We ran r²SCAN+D3(BJ)-ATM+SOC on Ca substituting for Y (next to 6 Zn) in YZnSn (P63/mmc) (1 in 12) (remark: doubtful: it includes the strain energy of another functional's geometry) and found that its substitutional energy is 0.5 eV.
When a Zn-on-Ag substitution in tetragonal AgLa5 (P4/mmm, No. 123) (substituted fraction x = 1/4) is calculated with PET-MAD-S 1.6 (machine-learned potential) (remark: doubtful: it relaxed to a cell whose proportions differ from the given one's by over 8%), the substitutional energy is -0.2 eV.
We ran MACE-MPA-0 (machine-learned potential) on Ti substituting for Hf (site 1 of 2) in CaHf4S8 (R-3m) (1 in 8) and found that its substitutional energy is 0.5 eV.
We ran r²SCAN+rVV10 on a Ni-on-Pt substitution (next to 1 Mg and 11 Pt) in tetragonal Pt8Mg (I4/mmm, No. 139) (substituted fraction x = 1/24) (remark: doubtful: it includes the strain energy of another functional's geometry) and found that its substitutional energy is 0.3 eV.